When the etch step (*O)SiCl3 + HF(g) → *OH + SiCl3F(g) (HF breaking the last Si-O back bond; once the site has reacted with 1 HCl) on OH-terminated α-quartz SiO₂(0001) (geminal silanols, 9.7 OH/nm²) (1.44 nm² cell) is calculated with transition-state theory on RPBE//r2SCAN+rVV10 (remark: r2SCAN+rVV10 missed its lab check on barriers; a higher saddle may lie on the way), the log10 of the elementary-step rate per free surface site in s⁻¹ from the gas at p = 1 Torr and T = 25 °C is -20.0, the log10 of the elementary-step rate per free surface site in s⁻¹ from the gas at p = 1 Torr and T = 250 °C is -10.5, the log10 of the elementary-step rate per free surface site in s⁻¹ from the gas at p = 1 Torr and T = 600 °C is -5.4 and the common logarithm of the rate coefficient in s⁻¹ for crossing the barrier from the adsorbed state at 25 °C is -12.9.

When the etch step (*Si)SiF3 + HCl(g) → *SiH + SiClF3(g) (HCl breaking the last Si-Si back bond; once the site has reacted with 2 HF) on H-terminated Si(100)-(2×1), one H per dimer atom (1.18 nm² cell) is calculated with transition-state theory on r2SCAN+rVV10 (remark: this method missed its lab check on barriers; a lower path may exist; other bonds change too), the log10 of the gas-surface reaction rate per open site in s⁻¹ at 1 Torr and 25 °C, gas phase as the initial state is -23.5, the log10 of the gas-surface reaction rate per open site in s⁻¹ at 1 Torr and 250 °C, gas phase as the initial state is -12.3, the log10 of the gas-surface reaction rate per open site in s⁻¹ at 1 Torr and 600 °C, gas phase as the initial state is -6.2, the log10 of the unimolecular rate constant in s⁻¹ at 25 °C, adsorbed state to transition state is -17.1 and the log10 of the unimolecular rate constant in s⁻¹ at 250 °C, adsorbed state to transition state is -4.9.

When the reaction Si2H6(g) → SiH3* + SiH3* (dissociative adsorption; SiH3 goes to the Ge atom and SiH3 to the Si atom) at neighbouring atoms of two dimers in one row (bare Si and bare Ge) on otherwise H-passivated Si(001)-2×1 surface (2.36 nm² cell) is calculated with transition-state theory on HSE06-D3(BJ)//r2SCAN+rVV10 (remark: r2SCAN+rVV10 missed its lab check on barriers), the common logarithm of the barrier-crossing frequency per free site, in s⁻¹, from the gas at 1 Torr and 400 °C is 3.3, the common logarithm of the barrier-crossing frequency per free site, in s⁻¹, from the gas at 1 Torr and 600 °C is 3.0, the common logarithm of the barrier-crossing frequency per free site, in s⁻¹, from the gas at 1 Torr and 800 °C is 2.8, the common logarithm of the barrier-crossing frequency per free site, in s⁻¹, from the gas at 1 Torr and 1000 °C is 2.7, the log10 of the rate coefficient in s⁻¹ for crossing the barrier out of the adsorbed state at 400 °C is 9.2 and the log10 of the rate coefficient in s⁻¹ for crossing the barrier out of the adsorbed state at 600 °C is 9.9.